When Ag1 Ca2 Ga6 Sn1 in No. 115 is calculated with DFT-r2SCAN, the volumetric mass density is 5.79 g/cc.
When OsCl4 (phase not stated) is measured, the density is 4.38 g/cm³ (293 K). When osmium(IV) chloride in No. 65 is calculated with r²SCAN+rVV10 (remark: elastically unstable), the volumetric mass density is 4.74 g/cc.
When Pt3 Si4 in No. 12 is calculated with DFT-r2SCAN, the volumetric mass density is 10.4 g/cc.
Measurements on PuAl3 (P63/mmc) find a density of 6.894 g/cm³ (hexagonal, form stable below 1188 K, X-ray density). We ran DFT-r2SCAN on hexagonal PuAl3 in P63/mmc and found that its volumetric mass density is 7.01 g/cc.
When Al4 Sr1 (I4/mmm) is measured, the density is 2.948 g/cm³ (X-ray density). We ran DFT-r2SCAN on Al4 Sr1 in No. 139 and found that its volumetric mass density is 2.92 g/cc.
When rhombohedral lanthanum cobalt manganese oxide is calculated with r²SCAN+U, the volumetric mass density is 6.86 g/cc.
We ran DFT-r2SCAN on Ba6ZnIn in I4/mmm and found that its volumetric mass density is 4.06 g/cc.
When As4 Au3 Ba2 Mg1 in No. 115 is calculated with DFT-r2SCAN, the volumetric mass density is 8.41 g/cc.
We ran r²SCAN+rVV10 on Ag3 Bi1 Te4 in No. 12 and found that its volumetric mass density is 7.96 g/cc.
When aluminium molybdate in No. 60 is calculated with DFT-r2SCAN, the volumetric mass density is 3.42 g/cc.
We ran DFT-r2SCAN on Co17 H3 Y2 in No. 166 and found that its volumetric mass density is 8.11 g/cc.
We ran DFT-r2SCAN on Nd3Co11B4 in P6/mmm and found that its volumetric mass density is 8.48 g/cc.
When Ba3 Ca2 Sr6 in No. 12 is calculated with DFT-r2SCAN, the volumetric mass density is 2.71 g/cc.
When ScCo5 in P6/mmm is calculated with DFT-r2SCAN, the volumetric mass density is 7.26 g/cc.
We ran r²SCAN+rVV10 on GeCl2 in C2/c (remark: elastically unstable) and found that its volumetric mass density is 3.02 g/cc.
When Cu1 F5 La1 in No. 15 is calculated with DFT-r2SCAN, the volumetric mass density is 4.37 g/cc.
When Au1 Ba1 S1 Sc1 Se2 in No. 63 is calculated with DFT-r2SCAN, the volumetric mass density is 6.48 g/cc.
When D03 Fe$_{3}$Ga in No. 225 is calculated with DFT-r2SCAN, the volumetric mass density is 8.10 g/cc.
We ran DFT-r2SCAN on Sc6CoSn2 in P-62m and found that its volumetric mass density is 4.76 g/cc.
In experiments on CdO (cubic, Fm-3m), the density is 8150 kg/m³ (298 K). We ran DFT-r2SCAN on cadmium monoxide in No. 221 (remark: elastically unstable) and found that its volumetric mass density is 8.85 g/cc.
When Cu2InIrO6 in C2/c is calculated with DFT-r2SCAN, the volumetric mass density is 7.51 g/cc.
We ran DFT-r2SCAN on La4CuGe8 in Pmm2 and found that its volumetric mass density is 6.52 g/cc.
When Mn(dca)2 in No. 136 is calculated with DFT-r2SCAN, the volumetric mass density is 1.70 g/cc.
We ran DFT-r2SCAN on Sr2HfO4 in I41/acd and found that its volumetric mass density is 6.54 g/cc.